Ti4VAl2C3 (R-3m, rhombohedral) | DFT-r2SCAN | lattice constant a: 3.041 Å | lattice constant c: 47.89 Å
AgTe3I (Pmna, orthorhombic), Se_Te (3-fold site), 1 in 24 | DFT-r2SCAN | lattice constant a: 16.39 Å | lattice constant b: 4.964 Å | lattice constant c: 8.864 Å | mean distance from the doped site to its 3 nearest neighbours: 2.629 Å | change in volume per atom: -0.750 %
Nb4ZnC2P (P-6m2), Au substituting for Zn, 1 in 4 | DFT-r2SCAN | lattice constant a: 3.240 Å | lattice constant c: 12.49 Å | mean distance from the doped site to its 6 nearest neighbours: 2.880 Å | change in volume per atom: 0.556 %
Sn5Te6 (C2/m, monoclinic) | DFT-r2SCAN | lattice constant a: 7.592 Å | lattice constant b: 13.22 Å | lattice constant c: 7.664 Å | density: 6.222 g/cm³ | mean distance to the nearest neighbour: 3.060 Å | β of the conventional cell: 109.4 °
α-MoB2 (P6/mmm), Na substituting for Mo, 1 in 18 | DFT-r2SCAN (remark: doubtful: the k-mesh, or the interpolation on it, may be too coarse) | lattice constant a: 3.027 Å | lattice constant c: 3.306 Å | mean distance from the doped site to its 12 nearest neighbours: 2.398 Å
gadolinium tetraboride (P4/mbm, tetragonal), Ca_Gd, 1 in 8 | DFT-PBEsol | lattice constant a: 7.093 Å | lattice constant c: 4.016 Å | mean distance from the doped site to its 18 nearest neighbours: 2.818 Å | change in volume per atom: 0.163 %
Mg2Zn5O7 (R-3m), Al substituting for Zn (site 2 of 3), 20% Al | DFT-r2SCAN | lattice constant a: 2.956 Å | lattice constant c: 57.72 Å | mean distance from the doped site to its 6 nearest neighbours: 1.990 Å | change in volume per atom: 8.031 %
BaInCrF6 (P3m1, trigonal) | DFT-r2SCAN | lattice constant a: 5.754 Å | lattice constant c: 4.657 Å
InAl3P3As (P1), Ga substituting for Al (site 2 of 3), 1 in 12 | DFT-r2SCAN | lattice constant a: 3.978 Å | lattice constant b: 6.893 Å | lattice constant c: 6.899 Å | mean distance from the doped site to its 4 nearest neighbours: 2.417 Å | change in volume per atom: -0.039 %
Sr2AlGeP (P2_1/m, monoclinic) | DFT-r2SCAN | lattice constant a: 7.557 Å | lattice constant b: 4.256 Å | lattice constant c: 9.374 Å
Mn5O8 (R-3m, rhombohedral) | DFT-r2SCAN | lattice constant a: 5.792 Å | lattice constant c: 15.19 Å
NbCoGe (F-43m, cubic), Zr_Nb, 1 in 8 | DFT-r2SCAN | lattice constant a: 5.692 Å | mean distance from the doped site to its 4 nearest neighbours: 2.523 Å | change in volume per atom: 1.151 %
ordered Sc3In0.5Ga0.5 (P4/mmm, tetragonal) | DFT-r2SCAN | lattice constant a: 4.457 Å | lattice constant c: 8.882 Å
Sr2Bi2O7 (Imma, orthorhombic), Ba_Sr (site 1 of 2), 1 in 8 | DFT-r2SCAN | lattice constant a: 7.845 Å | lattice constant b: 10.83 Å | lattice constant c: 7.935 Å | mean distance from the doped site to its 8 nearest neighbours: 2.746 Å | change in volume per atom: 1.135 %
RuNi3Cu2 (P3m1, trigonal) | DFT-PBEsol | lattice constant a: 2.533 Å | lattice constant c: 12.24 Å | density: 9.866 g/cm³ | mean distance to the nearest neighbour: 2.477 Å | shortest distance between two atoms: 2.438 Å
Cu2InMnSe4 (I-42m, tetragonal), Ti_Mn, 1 in 4 | DFT-r2SCAN | lattice constant a: 5.739 Å | lattice constant c: 11.39 Å | mean distance from the doped site to its 4 nearest neighbours: 2.440 Å | change in volume per atom: 0.288 %
Zr5Pb3Sb (P6_3/mcm, hexagonal), Mg_Pb, 1 in 12 | DFT-r2SCAN | lattice constant a: 8.902 Å | lattice constant c: 6.053 Å | mean distance from the doped site to its 9 nearest neighbours: 3.133 Å | change in volume per atom: -0.045 %
TiSi3C4 (Amm2, orthorhombic), Nb_Ti, 1 in 6 | DFT-r2SCAN | lattice constant a: 3.135 Å | lattice constant b: 6.332 Å | lattice constant c: 8.933 Å | mean distance from the doped site to its 4 nearest neighbours: 2.027 Å | change in volume per atom: 0.510 %
BaYPt2 (P4/mmm) | DFT-r2SCAN | lattice constant a: 3.603 Å | lattice constant c: 7.515 Å | density: 10.49 g/cm³ | mean distance to the nearest neighbour: 3.070 Å | shortest distance between two atoms: 2.960 Å
A15 Ta3Sn, Li_Sn, 1 in 8 | DFT-r2SCAN | lattice constant a: 5.280 Å | mean distance from the doped site to its 12 nearest neighbours: 2.906 Å | change in volume per atom: -0.772 %
Sr2ZnS3 (Pnma), P substituting for S (site 2 of 3), 1 in 24 | DFT-HSE06 | lattice constant a: 8.489 Å | lattice constant b: 4.095 Å | lattice constant c: 16.42 Å | mean distance from the doped site to its nearest neighbour: 2.367 Å | change in volume per atom: 0.299 %
ScCu4Al (F-43m, cubic), Si_Al, 1 in 4 | DFT-r2SCAN | lattice constant a: 6.877 Å | mean distance from the doped site to its 16 nearest neighbours: 2.888 Å | change in volume per atom: -0.660 %
Ti2NbIn (Fm-3m, cubic), Zn_In, 1 in 8 | DFT-r2SCAN | lattice constant a: 6.570 Å | mean distance from the doped site to its 8 nearest neighbours: 2.765 Å | change in volume per atom: -1.111 %
copper gallium telluride (Fdd2, orthorhombic) | DFT-r2SCAN | lattice constant a: 8.534 Å | lattice constant b: 8.538 Å | lattice constant c: 12.01 Å | density: 5.899 g/cm³ | mean distance to the nearest neighbour: 2.589 Å | mean distance from Ga to its 4 nearest neighbours: 2.648 Å [experimental value: CuGaTe2 (chalcopyrite, I-42d): density 5.99 g/cm³]
ordered Ge2.5Si1.5C3 (Cm, monoclinic), Al_Ge (site 5 of 5), 1 in 20 | DFT-r2SCAN | lattice constant a: 23.72 Å | lattice constant b: 3.239 Å | lattice constant c: 4.764 Å | mean distance from the doped site to its 2 nearest neighbours: 1.981 Å | change in volume per atom: 0.014 %
dinickel germanide (P6_3/mmc, hexagonal), Fe_Ni (11-fold site), 1 in 24 | DFT-r2SCAN | lattice constant a: 3.988 Å | lattice constant c: 5.031 Å | mean distance from the doped site to its 11 nearest neighbours: 2.538 Å | change in volume per atom: 0.360 %
Ga2S2Te (I41md), W substituting for Ga, 1 in 16 | DFT-HSE06 | lattice constant a: 7.210 Å | lattice constant c: 10.29 Å | mean distance from the doped site to its 4 nearest neighbours: 2.408 Å | change in volume per atom: 1.428 %
Pd7Cu4In (P-1, triclinic) | DFT-r2SCAN | lattice constant a: 4.735 Å | lattice constant b: 5.446 Å | lattice constant c: 7.187 Å
hexagonal potassium bismuthide (P6_3/mmc, hexagonal), Sn_Bi, 1 in 6 | DFT-r2SCAN | lattice constant a: 6.179 Å | lattice constant c: 11.06 Å | mean distance from the doped site to its 11 nearest neighbours: 3.864 Å | change in volume per atom: 1.057 %
Hf4C2SO (C2/m, monoclinic) | DFT-r2SCAN | lattice constant a: 5.748 Å | lattice constant b: 3.315 Å | lattice constant c: 11.49 Å | density: 12.09 g/cm³ | mean distance to the nearest neighbour: 2.320 Å | mean distance from Hf to its 3 nearest neighbours: 2.254 Å
TiAg2Al9 (P4/mmm, tetragonal), Ga_Al (site 4 of 4), 2.78% Ga | DFT-r2SCAN | lattice constant a: 3.967 Å | lattice constant c: 12.37 Å | mean distance from the doped site to its 12 nearest neighbours: 2.870 Å | change in volume per atom: 0.117 %
Sc2GaAl2N5 (F222) | DFT-HSE06 | lattice constant a: 4.584 Å | lattice constant b: 4.583 Å | lattice constant c: 23.08 Å | density: 3.886 g/cm³ | mean distance to the nearest neighbour: 1.970 Å | mean distance from Sc to its 4 nearest neighbours: 2.078 Å